Computed values

1. freestanding (001)-oriented monoclinic ZrO2 (P21/c) thin film with a thickness of 6 cation layers, 27 Å² surface cell, 1 H2O added to each of the top and bottom faces: r2SCAN on r2SCAN+rVV10 geometries (remark: not checked against measurements; sensitive to the arrangement of H) magnitude of the vacuum-level offset between the two faces 0.00 eV
2. 6-cation-layer rutile (P42/mnm) SnO2(101) slab in vacuum, 27 Å² surface cell, 1 HF added to each of the top and bottom faces: PBEsol on r2SCAN+rVV10 geometries (remark: not checked against measurements; sensitive to the arrangement of H) magnitude of the vacuum-level offset between the two faces 0.00 eV
3. freestanding Al2O3 thin film with (100) surfaces and 6 cation layers derived from the bulk θ structure (C2/m), 2×1 slab with H2O adsorbed on both sides, 1 per 33 Å² on each, indexed to a 11.8 × 2.9 × 5.6 Å cell: r2SCAN on r2SCAN+rVV10 geometries (remark: not checked against measurements; sensitive to the arrangement of H) magnitude of the vacuum-level offset between the two faces 0.01 eV
4. a free-standing (101) film of 6 cation layers cut from rutile (P42/mnm) GeO2, 2×1 cell, with 5 H2O taken up on each face per 46 Å² cell: PBEsol on r2SCAN+rVV10 geometries (remark: not checked against measurements; some molecules are loosely bound and turn easily; sensitive to the arrangement of H) magnitude of the vacuum-level offset between the two faces 0.00 eV
5. freestanding (001)-oriented monoclinic Hf0.5Zr0.5O2 (P21/c) thin film with a thickness of 6 cation layers, Hf and Zr on alternating planes, each surface covered with 1 HF per 27 Å² cell: r2SCAN on r2SCAN+rVV10 geometries (remark: not checked against measurements; sensitive to the arrangement of H) magnitude of the vacuum-level offset between the two faces 0.11 eV
6. a free-standing (10-10) film of 6 cation layers cut from wurtzite (P63mc) AlN, 2×1 cell, with 1 NH3 taken up on each face per 31 Å² cell: LDA on r2SCAN+rVV10 geometries (remark: not checked against measurements; sensitive to the arrangement of H) magnitude of the vacuum-level offset between the two faces 0.00 eV
7. a free-standing (-111) film of 2 cation layers cut from monoclinic (P21/c) HfO2, with 4 H2O taken up on each face per 44 Å² cell: r2SCAN on r2SCAN+rVV10 geometries (remark: not checked against measurements; some molecules are loosely bound and turn easily; sensitive to the arrangement of H) magnitude of the vacuum-level offset between the two faces 0.00 eV
8. a free-standing (001) film of 6 cation layers cut from anatase (I41/amd) TiO2, 2×2 cell, with 8 H2O taken up on each face per 57 Å² cell: LDA on r2SCAN+rVV10 geometries (remark: not checked against measurements; some molecules are loosely bound and turn easily; sensitive to the arrangement of H) magnitude of the vacuum-level offset between the two faces 0.00 eV
9. a free-standing (-201) film of 6 cation layers cut from β (C2/m) Ga2O3, indexed on a 12.2 × 3.0 × 5.8 Å cell, 2×1 cell, with 2 HCl taken up on each face per 45 Å² cell: LDA on r2SCAN+rVV10 geometries (remark: not checked against measurements; sensitive to the arrangement of H) magnitude of the vacuum-level offset between the two faces 0.00 eV
10. wurtzite ZnO (10-10) slab model (space group P63mc, 6 cation layers, no substrate), 3 adsorbed H2O per face in a 2×1 cell (34 Å²): PBEsol on r2SCAN+rVV10 geometries (remark: not checked against measurements; some molecules are loosely bound and turn easily; sensitive to the arrangement of H) magnitude of the vacuum-level offset between the two faces 0.01 eV